First-principles data

* Cd4S2SeTe in I-42m, (102) surface, Cd-terminated, with Cd2TeSeS2 beneath, from the bulk band edges: hybrid DFT (HSE06) E_vac − E_CBM 4.60 eV
* ruarsite (RuAsS) in P21/c, (001) surface, ending in As over S, from the bulk band edges: hybrid DFT (HSE06) E_vac − E_CBM 4.19 eV